First-principles data

Q: What does CHGNet 0.3.0 (machine-learned potential) give for Al2FeLa3O9 (P4/mmm) (+3% uniaxial strain parallel to [001])?
A: The energy relative to the unstrained cell is 6.257 meV/atom and the uniaxial stress, positive in tension is 5.637 GPa.

Task: estimate the revPBE result for Al2NP (R3m) (under biaxial strain of +1.5% in the (0001) plane).
Answer: energy relative to the unstrained cell 4.704 meV/atom and mean in-plane stress, positive in tension 3.144 GPa